DFT results

a-In-Zn-O (cation ratio In:Zn = 2:1), O atom (bonded to 1 In and 3 Zn at 1.99 to 2.14 Å), defect-free, quenched sample 4 by LAK on r²SCAN geometries (remark: such values missed their lab check; a learned potential made the glass) → C_Q(¹⁷O) 5.20 MHz
a-Ga-Zn-O (cation ratio Ga:Zn = 1:1), O atom (bonded to 2 Ga and 1 Zn; 4.00 Å from the defect) at interstitial H (charge -1; as a hydroxyl; nearest metals Zn at 2.4 Å, Zn at 2.5 Å, Ga at 2.6 Å, Zn at 2.7 Å and Ga at 2.9 Å) by LAK on r²SCAN geometries (remark: such values missed their lab check; a learned potential made the glass; metals trap two of the electrons) → C_Q(¹⁷O) 4.48 MHz
amorphous In2O3, O atom (bonded to 4 In at 2.12 to 2.38 Å), defect-free, quenched sample 5 by r²SCAN with semicore states (remark: such values missed their lab check; a learned potential made the glass) → C_Q(¹⁷O) -1.98 MHz
a-Ga-Zn-O (cation ratio Ga:Zn = 1:2), O atom (bonded to 2 Ga and 1 Zn at 1.84 to 1.94 Å), defect-free, quenched sample 5 by r²SCAN with semicore states (remark: such values missed their lab check; a learned potential made the glass) → C_Q(¹⁷O) 5.00 MHz
a-In-Ga-O (cation ratio In:Ga = 2:1), O atom (bonded to 2 In and 1 Ga; 3.18 Å from the defect) at interstitial H (charge +1; as a hydroxyl; nearest metals Ga at 2.3 Å, In at 2.4 Å, Ga at 2.6 Å, In at 3.0 Å and In at 3.4 Å) by LAK on r²SCAN geometries (remark: such values missed their lab check; a learned potential made the glass) → C_Q(¹⁷O) 3.69 MHz
a-In-Ga-O (cation ratio In:Ga = 3:1), O atom (bonded to 3 In; 3.10 Å from the defect) at an O vacancy holding two H (charge 0; as two H on metals; the missing O was bonded to 3 In and 1 Ga; nearest metals In at 2.1 Å, Ga at 2.2 Å, In at 2.3 Å, In at 2.4 Å and In at 3.3 Å) by LAK on r²SCAN geometries (remark: such values missed their lab check; a learned potential made the glass) → C_Q(¹⁷O) 4.35 MHz
amorphous In-Ga-Zn-O (In:Ga:Zn = 3:2:1), O atom (bonded to 1 In, 1 Ga and 1 Zn; to 2 In and 2 Zn without the defect; 3.18 Å from the defect) at an O vacancy (charge +2; the missing O was bonded to 1 In and 2 Ga; nearest metals In at 1.9 Å, Ga at 2.2 Å, Ga at 2.7 Å, Ga at 3.4 Å and Ga at 3.5 Å) by r2SCAN (remark: such values missed their lab check; a learned potential made the glass; includes a lasting rearrangement of the glass) → C_Q(¹⁷O) 4.85 MHz, η (EFG) 0.78
amorphous In-Ga-Zn-O (In:Ga:Zn = 1:1:2), O atom (bonded to 1 In, 1 Ga and 1 Zn; to 1 In, 1 Ga and 2 Zn without the defect; 3.17 Å from the defect) at an O vacancy holding two H (charge +2; as one H on metal and a hydroxyl; the missing O was bonded to 2 In and 2 Zn; nearest metals Zn at 1.9 Å, In at 2.2 Å, In at 2.5 Å, Zn at 2.6 Å and Ga at 3.3 Å) by LAK on r²SCAN geometries (remark: such values missed their lab check; a learned potential made the glass) → C_Q(¹⁷O) 5.44 MHz